Relaxed structures from a DFT study of these cases:
- a large monolayer island on the (111) surface of NiSi2; fluorite structure, unreconstructed, the B step (close-packed, with a triangular microfacet) and the open step along [11-2]
- the A step (close-packed, with a square microfacet) on the (111) surface of NiSi2; fluorite structure, unreconstructed, one layer high
- the B step (close-packed, with a triangular microfacet) on the (111) surface of NiSi2; fluorite structure, unreconstructed, one layer high
- the open step along [11-2] on the (111) surface of NiSi2; fluorite structure, unreconstructed, one layer high

They can include metastable forms, forms that only their symmetry keeps from distorting, and reference structures, such as a clean host or a free molecule. Many lattices were held, and may come from another functional.

A slab (41 Ni and 80 Si atoms), relaxed in PBEsol:
121
Lattice="6.6035 0 0 1.1006 13.7021 0 0 0 30" pbc="T T F"
Si 4.426 6.035 6.17
Ni 3.497 4.06 6.534
Si 1.106 7.782 6.593
Ni 6.584 5.801 6.907
Si 4.417 9.696 7.022
Si 5.611 3.679 7.178
Ni 3.317 7.721 7.29
Si 1.109 11.57 7.425
Si 2.194 5.63 7.46
Ni 6.624 9.545 7.688
Si 4.406 13.452 7.821
Si 5.52 7.524 7.951
Si 6.59 1.663 8.15
Ni 3.319 11.425 8.102
Si 2.216 9.406 8.38
Ni 6.621 13.294 8.514
Si 3.341 3.421 8.625
Si 5.518 11.27 8.784
Ni 2.195 1.435 8.958
Si 6.602 5.254 9.073
Si 2.214 13.118 9.214
Si 3.288 7.147 9.477
Ni 5.496 3.284 9.557
Si 4.412 1.251 9.664
Ni 2.203 5.124 9.835
Si 6.599 9.016 9.912
Si 1.106 3.076 10.129
Ni 5.493 6.976 10.243
Si 3.293 10.877 10.324
Si 4.384 4.955 10.594
Ni 2.192 8.835 10.675
Si 6.602 12.742 10.747
Si 1.094 6.795 10.989
Ni 5.495 10.703 11.086
Si 2.2 0.885 11.194
Si 4.395 8.664 11.407
Ni 2.191 12.548 11.52
Si 5.508 2.725 11.728
Si 1.091 10.521 11.848
Ni 4.398 0.692 11.967
Si 2.204 4.582 12.088
Si 4.393 12.374 12.281
Ni 1.12 2.545 12.433
Si 5.501 6.443 12.509
Si 6.607 0.52 12.721
Ni 4.399 4.426 12.881
Si 2.196 8.304 12.936
Si 3.315 2.376 13.173
Ni 1.1 6.266 13.268
Si 5.494 10.17 13.361
Si 6.609 4.232 13.603
Ni 4.404 8.128 13.68
Si 2.192 12.022 13.798
Si 3.296 6.102 14.041
Ni 1.091 9.985 14.124
Si 4.399 0.173 14.243
Si 6.599 7.948 14.45
Ni 4.39 11.847 14.556
Si 1.111 2.03 14.701
Si 3.299 9.81 14.859
Ni 0 0 15
Si 4.405 3.892 15.141
Si 6.593 11.672 15.299
Ni 3.314 1.855 15.444
Si 1.105 5.754 15.55
Si 3.305 13.529 15.757
Ni 6.613 3.718 15.876
Si 4.408 7.6 15.959
Si 5.512 1.68 16.202
Ni 3.3 5.574 16.32
Si 1.095 9.47 16.397
Si 2.21 3.532 16.639
Ni 6.604 7.436 16.732
Si 4.389 11.326 16.827
Si 5.508 5.398 17.064
Ni 3.305 9.276 17.119
Si 1.097 13.182 17.279
Si 2.203 7.259 17.491
Ni 6.584 11.157 17.567
Si 3.311 1.328 17.719
Si 5.5 9.12 17.912
Ni 3.306 13.01 18.033
Si 6.613 3.181 18.152
Si 2.196 10.977 18.272
Ni 5.513 1.155 18.48
Si 3.309 5.038 18.593
Si 5.504 12.817 18.806
Ni 2.209 3 18.914
Si 6.61 6.907 19.011
Si 1.102 0.96 19.253
Ni 5.512 4.867 19.325
Si 3.32 8.747 19.406
Si 4.411 2.825 19.676
Ni 2.211 6.726 19.757
Si 6.598 10.626 19.871
Si 1.105 4.686 20.088
Ni 5.501 8.578 20.165
Si 3.292 12.451 20.336
Ni 2.208 10.418 20.443
Si 4.416 6.555 20.523
Si 5.49 0.584 20.786
Si 1.102 8.448 20.927
Ni 5.51 12.267 21.042
Si 2.186 2.432 21.216
Si 4.363 10.281 21.375
Ni 1.083 0.408 21.486
Si 5.488 4.296 21.62
Ni 4.385 2.277 21.898
Si 1.114 12.039 21.85
Si 2.184 6.178 22.049
Si 3.298 0.25 22.179
Ni 1.08 4.157 22.312
Si 5.51 8.072 22.54
Si 6.595 2.132 22.575
Ni 4.387 5.982 22.71
Si 2.093 10.023 22.822
Si 3.287 4.006 22.978
Ni 1.12 7.901 23.093
Si 6.598 5.92 23.407
Ni 4.207 9.642 23.466
Si 3.278 7.667 23.83

A slab (30 Ni and 58 Si atoms), relaxed in PBEsol:
88
Lattice="6.6035 0 0 1.1006 13.7021 0 0 0 25.2" pbc="T T F"
Si 1.692 2.567 6.149
Ni 0.766 0.588 6.508
Si 4.974 4.309 6.573
Ni 3.848 2.325 6.885
Si 1.685 6.214 6.996
Si 2.876 0.21 7.156
Ni 0.582 4.242 7.269
Si 6.061 2.154 7.436
Si 4.983 8.089 7.389
Ni 3.892 6.068 7.666
Si 1.682 9.964 7.776
Si 2.786 4.046 7.942
Ni 7.194 7.937 8.068
Si 4.958 11.886 8.12
Si 6.086 5.924 8.367
Ni 3.896 9.813 8.478
Si 1.698 13.648 8.598
Si 2.79 7.789 8.766
Ni 7.17 11.652 8.909
Si 3.854 1.785 9.055
Si 6.092 9.627 9.186
Si 0.543 3.672 9.458
Ni 3.855 13.51 9.525
Si 2.778 11.465 9.629
Ni 6.055 1.65 9.803
Si 3.859 5.541 9.894
Si 6.072 13.293 10.08
Ni 2.745 3.504 10.24
Si 7.163 7.394 10.296
Si 1.631 1.477 10.562
Ni 6.052 5.356 10.659
Si 3.87 9.262 10.715
Si 4.952 3.319 10.983
Ni 2.762 7.226 11.07
Si 7.169 11.097 11.146
Si 1.648 5.188 11.419
Ni 6.061 9.058 11.5
Si 3.858 12.95 11.693
Si 4.954 7.029 11.854
Ni 2.757 10.911 11.936
Si 6.044 1.109 12.053
Si 1.656 8.885 12.276
Ni 6.081 12.753 12.364
Si 2.738 2.97 12.505
Si 4.966 10.732 12.695
Ni 1.623 0.949 12.836
Si 6.048 4.817 12.924
Si 1.66 12.593 13.147
Ni 4.947 2.791 13.264
Si 2.75 6.673 13.346
Si 3.846 0.752 13.507
Ni 1.643 4.644 13.7
Si 6.056 8.514 13.781
Si 0.535 2.605 14.054
Ni 4.942 6.476 14.13
Si 2.752 10.383 14.217
Si 3.834 4.44 14.485
Ni 1.652 8.346 14.541
Si 6.073 12.225 14.638
Si 0.541 6.308 14.904
Ni 4.959 10.198 14.96
Si 1.632 0.409 15.12
Si 3.845 8.161 15.306
Ni 1.649 12.052 15.397
Si 4.926 2.237 15.571
Ni 3.849 0.192 15.675
Si 7.161 10.03 15.742
Si 1.612 4.075 16.014
Si 3.85 11.917 16.145
Ni 0.534 2.05 16.291
Si 4.914 5.913 16.434
Si 6.006 0.054 16.602
Ni 3.808 3.889 16.722
Si 1.618 7.778 16.833
Si 2.746 1.816 17.08
Ni 0.51 5.765 17.132
Si 4.918 9.656 17.258
Si 6.022 3.738 17.424
Ni 3.812 7.634 17.534
Si 2.721 5.613 17.811
Si 1.643 11.548 17.764
Ni 7.122 9.46 17.931
Si 4.828 13.492 18.044
Si 6.019 7.488 18.204
Ni 3.856 11.378 18.315
Si 2.73 9.393 18.627
Ni 6.938 13.114 18.692
Si 6.012 11.135 19.051
